## Mg14ZrGa (space group Amm2)
r2SCAN meta-GGA results
R(450 nm): 78 %
R(550 nm): 78 %
R(633 nm): 79 %
R(650 nm): 79 %

## Mg4IrPdGe2 (space group P-6m2)
r2SCAN meta-GGA results
R(450 nm): 47 %
R(550 nm): 50 %
R(633 nm): 54 %
R(650 nm): 53 %

## CaPtInGa (space group C2/m)
r2SCAN meta-GGA results
R(450 nm): 52 %
R(550 nm): 51 %
R(633 nm): 55 %
R(650 nm): 56 %

## Sm2Mn3Cu9P7 (space group P-6)
r2SCAN meta-GGA results
R(450 nm): 47 %
R(550 nm): 50 %
R(633 nm): 50 %
R(650 nm): 50 %

## Sr2Cu3Au (space group Fmmm)
r2SCAN meta-GGA results
R(450 nm): 49 %
R(550 nm): 49 %
R(633 nm): 52 %
R(650 nm): 53 %

## ScMg3Ag (space group C2/m)
r2SCAN meta-GGA results
R(450 nm): 59 %
R(550 nm): 61 %
R(633 nm): 62 %
R(650 nm): 62 %

## TiPd4Al3 (space group R-3m)
r2SCAN meta-GGA results
R(450 nm): 45 %
R(550 nm): 54 %
R(633 nm): 61 %
R(650 nm): 61 %

## L10 FeNi (space group P4/mmm)
r2SCAN meta-GGA results
R(450 nm): 57 %
R(550 nm): 63 %
R(633 nm): 63 %
R(650 nm): 62 %

## ZrSn (space group Pnma)
r2SCAN meta-GGA results
R(450 nm): 42 %
R(550 nm): 48 %
R(633 nm): 48 %
R(650 nm): 49 %

## La2RuIr3P4 (space group P-4m2)
r2SCAN meta-GGA results
R(450 nm): 42 %
R(550 nm): 44 %
R(633 nm): 43 %
R(650 nm): 43 %

## CaLaAg4 (space group F-43m)
r2SCAN meta-GGA results
R(450 nm): 39 %
R(550 nm): 65 %
R(633 nm): 66 %
R(650 nm): 67 %

## Pd8SbAs2 (space group C2/m)
r2SCAN meta-GGA results
R(450 nm): 45 %
R(550 nm): 54 %
R(633 nm): 59 %
R(650 nm): 60 %